First-principles data

| compound | symmetry | functional | mean O NN distance [Å] |
|---|---|---|---|
| monoclinic CLi2O3 | - | DFT (PBEsol) | 1.295 |
| GeNa4O6Si | Cm, No. 8 | DFT (PBE) | 1.687 |